Crystal	Space group	Method	Result
wurtzite ZnTe	P63mc	the study of doping limits (r²SCAN, against HSE06's band edges)	n-type doping limit below the CBM 0.41 eV; p-type Fermi level limit above E_v -0.70 eV
Ruddlesden-Popper K3Zn2F7	-	the study of doping limits (r²SCAN, against HSE06's band edges)	n-type doping limit below the CBM 1.26 eV
ordered Mg0.5Cd0.5Te0.5Se0.5	R3m	the study of doping limits (r²SCAN+rVV10, against HSE06's band edges)	n-type doping limit below the CBM -0.13 eV; p-type Fermi level limit above E_v -0.41 eV
YInTe2	R-3m	the study of doping limits (r²SCAN+rVV10, against HSE06's band edges)	n-type doping limit below the CBM 0.73 eV; p-type Fermi level limit above E_v -0.92 eV; max(n-type doping limit below CBM, p-type doping limit above VBM) 0.73 eV
calcium tin oxide (Ca2SnO4)	Pbam	the study of doping limits (r²SCAN, against HSE06's band edges)	n-type doping limit below the CBM 0.17 eV; p-type Fermi level limit above E_v 1.24 eV
ordered CuIn0.5Ga0.5Se2	I-4	the study of doping limits (r²SCAN, against HSE06's band edges)	n-type doping limit below the CBM 0.10 eV; p-type Fermi level limit above E_v -0.19 eV
NaAlTi3O8	Cm	the study of doping limits (r²SCAN, against HSE06's band edges)	n-type doping limit below the CBM 0.68 eV; p-type Fermi level limit above E_v 2.48 eV
Cu2HgSiSe2S2	C2	the study of doping limits (r²SCAN, against HSE06's band edges)	n-type doping limit below the CBM 0.47 eV; p-type Fermi level limit above E_v 0.03 eV; max(n-type doping limit below CBM, p-type doping limit above VBM) 0.47 eV
Dy3Au3As4	I-43d	the study of doping limits (r²SCAN, against HSE06's band edges)	n-type doping limit below the CBM 0.57 eV; p-type Fermi level limit above E_v 0.09 eV
orthorhombic ZnSnN2	Pna21	the study of doping limits (r²SCAN+rVV10, against HSE06's band edges)	n-type doping limit below the CBM -0.97 eV; p-type Fermi level limit above E_v 0.90 eV; lower of the n-type and p-type doping limits -0.97 eV
lead titanium tin oxide (PbTi2SnO6)	Amm2	the study of doping limits (r²SCAN, against HSE06's band edges)	n-type doping limit below the CBM 0.78 eV
bismuth tungsten oxide (Bi2W2O9)	Pbcn	the study of doping limits (r²SCAN, against HSE06's band edges)	n-type doping limit below the CBM 0.17 eV; p-type Fermi level limit above E_v 1.46 eV
LuAl3C3	P63/mmc	the study of doping limits (r²SCAN, against HSE06's band edges)	n-type doping limit below the CBM -1.04 eV; p-type Fermi level limit above E_v -0.20 eV; lower of the n-type and p-type doping limits -1.04 eV
bismuth copper telluride (BiCuTe2)	Pnma	the study of doping limits (r²SCAN+rVV10, against HSE06's band edges)	n-type doping limit below the CBM 0.25 eV; p-type Fermi level limit above E_v -0.20 eV; max(n-type doping limit below CBM, p-type doping limit above VBM) 0.25 eV
Ag2GeSeS2	Cmc21	the study of doping limits (r²SCAN, against HSE06's band edges)	n-type doping limit below the CBM 0.08 eV; p-type Fermi level limit above E_v 0.00 eV
antifluorite Sr2Si	-	the study of doping limits (r²SCAN, against HSE06's band edges)	n-type doping limit below the CBM -0.94 eV; p-type Fermi level limit above E_v 0.18 eV
Cu2CdGeTeS3	Cm	the study of doping limits (r²SCAN, against HSE06's band edges)	n-type doping limit below the CBM 0.45 eV; p-type Fermi level limit above E_v 0.14 eV; lower of the n-type and p-type doping limits 0.14 eV
10H-ZnS	-	the study of doping limits (r²SCAN, against HSE06's band edges)	n-type doping limit below the CBM 0.15 eV; p-type Fermi level limit above E_v -0.32 eV; max(n-type doping limit below CBM, p-type doping limit above VBM) 0.15 eV
calcium platinum oxide (CaPt3O6)	Cmmm	the study of doping limits (r²SCAN, against HSE06's band edges)	n-type doping limit below the CBM -0.113 eV; p-type Fermi level limit above E_v -1.14 eV
ordered In0.75Al1.25O3	Ia-3d	the study of doping limits (r²SCAN, against HSE06's band edges)	n-type doping limit below the CBM -0.49 eV; p-type Fermi level limit above E_v 1.20 eV; lower of the n-type and p-type doping limits -0.49 eV
Cu2MgSnTe4	I-42m	the study of doping limits (r²SCAN, against HSE06's band edges)	n-type doping limit below the CBM 0.38 eV; p-type Fermi level limit above E_v 0.06 eV
chalcopyrite-type ZnGeP2	-	the study of doping limits (r²SCAN, against HSE06's band edges)	n-type doping limit below the CBM 0.229 eV; p-type Fermi level limit above E_v -0.15 eV
Lu2MgSe4	Fd-3m	the study of doping limits (r²SCAN+rVV10, against HSE06's band edges)	n-type doping limit below the CBM -0.56 eV; p-type Fermi level limit above E_v 0.06 eV
mercury beryllium selenide (Hg4BeSe5)	I-4	the study of doping limits (r²SCAN, against HSE06's band edges)	n-type doping limit below the CBM -0.625 eV; p-type Fermi level limit above E_v -0.06 eV
anti-bixbyite Mg3N2	-	the study of doping limits (r²SCAN, against HSE06's band edges)	n-type doping limit below the CBM -1.40 eV; p-type Fermi level limit above E_v 0.86 eV; lower of the n-type and p-type doping limits -1.40 eV
Ba2TaN3	C2/c	the study of doping limits (r²SCAN, against HSE06's band edges)	n-type doping limit below the CBM -0.39 eV
barium aluminum antimonide (Ba3AlSb3)	Cmce	the study of doping limits (r²SCAN, against HSE06's band edges)	n-type doping limit below the CBM -0.16 eV; p-type Fermi level limit above E_v -0.04 eV
K5Na3Ta3Nb5O24	P1	the study of doping limits (r²SCAN, against HSE06's band edges)	n-type doping limit below the CBM -0.39 eV
Li2Sn2Se3	C2/m	the study of doping limits (r²SCAN+rVV10, against HSE06's band edges)	n-type doping limit below the CBM 0.259 eV; p-type Fermi level limit above E_v -0.44 eV
wurtzite-derived Zn3WN4	-	the study of doping limits (r²SCAN, against HSE06's band edges)	n-type doping limit below the CBM 0.49 eV; p-type Fermi level limit above E_v 0.93 eV; max(n-type doping limit below CBM, p-type doping limit above VBM) 0.93 eV
Rb2ZnSnSe4	I-42m	the study of doping limits (r²SCAN, against HSE06's band edges)	n-type doping limit below the CBM 1.05 eV
Ag2ZnGeTe2S2	C2	the study of doping limits (r²SCAN, against HSE06's band edges)	n-type doping limit below the CBM 0.53 eV; p-type Fermi level limit above E_v -0.03 eV